Computed values

* FeAl2S4 (space group P-3m1): r2SCAN+rVV10 computed band gap 0.67 eV
* CuZn2AlTe4 (space group I-42m): strained cells' stresses (r2SCAN+rVV10) longitudinal modulus, as AMSET was given it 90 GPa